First-principles data

Calculations on monoclinic Ge3 Pt1 Se4 Te4 (#8) with r²SCAN-L (remark: doubtful: it includes the strain energy of another functional's geometry) yield an energy of mixing from PtSeTe and GeSeTe in the P21/m structure of 55.44 meV/atom.